Computed values

Compound	Case	Method	Result
α-cristobalite SiO2(101) with 4.9 single silanols per nm²	reaction O-Cu(hfac)* + H2O → O-Cu(OH)* + Hhfac (co-reactant's ligand exchange; following O-H* + Cu(hfac)2 → O-Cu(hfac)* + Hhfac; the grafted Cu is bonded to one O of the surface), 1.63 nm² cell	r2SCAN+rVV10	ΔE$_{ZPE}$ of the intrinsic activation barrier (adsorbed state → TS) -0.16 eV; difference in zero-point energy between the transition state and the separated reactants -0.03 eV; ZPE contribution to the adsorption energy of the precursor state before reaction 0.14 eV; ΔE$_{ZPE}$ of the overall reaction, from separated reactants to separated products 0.10 eV
Ge(100)-(2×1), with one SH and one H on each dimer, and every SH on the same side of the row	etch step (*Ge)2(*GeH)Ge(SH) + HF(g) + H2O(g) → (*Ge)2(*GeH)GeF + H2O(g) + H2S(g) (HF replacing SH, with H2O as the proton's relay), at a site where one Ge atom starts bonded to S at 2.26, Ge at 2.45, Ge at 2.46, Ge at 2.50 Å, 1.28 nm² cell	r2SCAN+rVV10	change in zero-point energy from the adsorbed state to the transition state -0.10 eV; ΔZPE‡ (separated reactants → TS) 0.07 eV; ZPVE correction to the pre-reaction co-adsorption energy of both molecules 0.17 eV; zero-point contribution to the reaction energy with reactants and products both at infinite separation -0.05 eV